Simulation summary

According to r2SCAN, the point defect W_Ta in Ta2Zr3C5 (space group #12) (1 in 6) has a density of states within about 0.4 eV of the Fermi level of 0.264 states/eV per atom.
At the r2SCAN level, Ir substituting for Pt (site 2 of 2) in D024 TiPt3 (space group P63/mmc) (1 in 24) shows a density of states within about 0.4 eV of the Fermi level of 0.475 states/eV per atom.
According to HSE06, a neutral O interstitial in LaFe4Al8 (space group I4/mmm) (26-atom cell) has a density of states within about 0.4 eV of the Fermi level of 0.270 states/eV per atom, a spin polarisation near the Fermi level of -19.81 %, a net spin moment of the cell of 19.55 μB and a largest spin moment on one atom of 2.783 μB.
At the AM05 level, the point defect v_Pt× in Ga3PtNb2 (space group #194) (36-atom cell) shows a density of states within about 0.4 eV of the Fermi level of 0.421 states/eV per atom.
At the r²SCAN+rVV10 level, CrTi3Cu2S8 (space group #166) (remark: not the ground state) shows a density of states within about 0.4 eV of the Fermi level of 0.372 states/eV per atom and a largest spin moment on one atom of 2.800 μB.
According to r2SCAN, the point defect v_C× (next to 1 Cr and 5 Nb) in CrWNb2C2 (space group #99) (24-atom cell) has a density of states within about 0.4 eV of the Fermi level of 0.468 states/eV per atom.
According to HSE06, the point defect Ge_Pd× (14-fold site) in Pd5La2Ge2 (space group #123) (36-atom cell) has a density of states within about 0.4 eV of the Fermi level of 0.314 states/eV per atom.
At the r2SCAN level, the point defect In_Ni in NiPt2Fe (space group #123) (1 in 8) shows a density of states within about 0.4 eV of the Fermi level of 0.661 states/eV per atom, a spin polarisation near the Fermi level of -61.81 % and a largest spin moment on one atom of 3.499 μB.
According to HSE06, Cu5CoY6 (space group #12) has a density of states within about 0.4 eV of the Fermi level of 0.555 states/eV per atom.
At the optB88-vdW level, the point defect v_Al× in AlPdMg5 (space group #123) (56-atom cell) shows a density of states within about 0.4 eV of the Fermi level of 0.339 states/eV per atom.
According to r2SCAN, TaNbMo2C4 (space group Cm) has a density of states within about 0.4 eV of the Fermi level of 0.514 states/eV per atom and an energy of mixing from Ta3NbC4 and NbMo3C4 in the Fmm2 structure of -1.549 meV/atom.
According to BEEF-vdW, ScAu4 (space group I4/m) has a density of states within about 0.4 eV of the Fermi level of 0.310 states/eV per atom.
At the PBEsol level, the point defect v_Ca× (12-fold site) in Zn2Au2Ca3Sb4 (space group #164) (44-atom cell) shows a density of states within about 0.4 eV of the Fermi level of 0.179 states/eV per atom.
At the PBEsol level, the point defect Ti_Co in B2 CoSi (12.5% Ti) shows a density of states within about 0.4 eV of the Fermi level of 0.773 states/eV per atom, a spin polarisation near the Fermi level of -10.55 %, a net spin moment of the cell of 1.681 μB and a largest spin moment on one atom of 0.248 μB.
According to rev-vdW-DF2, Hf substituting for Sc (6-fold site) in Sc2CoSiGe (space group C2/m) (1 in 12) has a density of states within about 0.4 eV of the Fermi level of 0.659 states/eV per atom.
At the PBEsol level, Al2Mo (space group #63) shows a density of states within about 0.4 eV of the Fermi level of 0.304 states/eV per atom.